[DD-r²SCAN] monoclinic ZrO2, pair made of a scandium substitutional on zirconium and a nitrogen substitutional on oxygen, ground-state structure at each charge state q (remark: not checked against measurements): ΔV_rel (q = +1, E_F = E_V) = 1.9 Å³, ΔV_rel (q = +1, E_F = E_C) = 2.2 Å³
[HSE06] GaN, pair made of a silicon substitutional on gallium and a magnesium substitutional on gallium, ground-state structure at each charge state q (remark: not checked against measurements): relaxation volume in charge state 0 = -2.8 Å³, dE_f/dε for biaxial strain in the (001) plane, tension positive, q = 0 = 35 meV/%, strain derivative of the defect formation energy for uniaxial stress along [100] (tensile strain positive), charge state 0, minimum over defect orientations = 1 meV/%, highest slope of formation energy vs. tensile strain among defect orientations, uniaxial stress along [100], charge 0 = 18 meV/%
[r²SCAN] GaP, tantalum substitutional on gallium, ground-state structure at each charge state q (remark: the spin is unsure; not checked against measurements): ΔV_rel (q = -1, E_F = E_V) = 5.7 Å³, ΔV_rel (q = -1, E_F = E_C) = 8.7 Å³, lowest (most negative or least positive) strain derivative of the formation energy among defect orientations, (001) biaxial tension, charge state -1, Fermi level at the valence band maximum = -53 meV/%, biaxial strain coefficient of the defect formation energy ((001) plane, tensile positive), highest value over all orientations, charge state -1, Fermi energy at the valence-band edge = -1 meV/%, lowest slope of formation energy vs. tensile strain among defect orientations, uniaxial stress along [110], charge -1, Fermi level at the valence band maximum = -26 meV/%, max. dE_f/dε over orientations (uniaxial stress ∥ [110], tensile ε > 0, q = -1, E_F = E_VBM) = -1 meV/%
[r²SCAN] AlN, pair made of a zirconium substitutional on aluminum and a calcium substitutional on aluminum, ground-state structure at each charge state q (remark: not checked against measurements): ΔV_rel (q = +1, E_F = E_V) = 20.1 Å³, ΔV_rel (q = +1, E_F = E_C) = 26.9 Å³, strain derivative of the defect formation energy, dE_f/dε, for biaxial tension in the (001) plane, q = +1, E_F at the VBM = -417 meV/%, lowest slope of formation energy vs. tensile strain among defect orientations, uniaxial stress along [100], charge +1, Fermi level at the valence band maximum = -174 meV/%, max. dE_f/dε over orientations (uniaxial stress ∥ [100], tensile ε > 0, q = +1, E_F = E_VBM) = -136 meV/%
[r²SCAN] alpha-Al2O3 [R-3c], pair made of a hydrogen interstitial and a zirconium substitutional on aluminum, ground-state structure at each charge state q (remark: not checked against measurements): relaxation volume in charge state 0 = 13.4 Å³, dE_f/dε for biaxial strain in the (001) plane, tension positive, q = 0 = -442 meV/%, strain derivative of the defect formation energy under uniaxial tension along [100], charge state 0 = -156 meV/%
[r²SCAN] 4H-SiC, pair made of a sulfur substitutional on carbon and an arsenic substitutional on silicon, ground-state structure at each charge state q (remark: the pair may not be bound; not checked against measurements): ΔV_rel (q = +3, E_F = E_V) = 12.4 Å³, ΔV_rel (q = +3, E_F = E_C) = 13.4 Å³, strain derivative of the defect formation energy, dE_f/dε, for biaxial tension in the (001) plane, q = +3, E_F at the VBM = -428 meV/%, lowest slope of formation energy vs. tensile strain among defect orientations, uniaxial stress along [100], charge +3, Fermi level at the valence band maximum = -173 meV/%, max. dE_f/dε over orientations (uniaxial stress ∥ [100], tensile ε > 0, q = +3, E_F = E_VBM) = -170 meV/%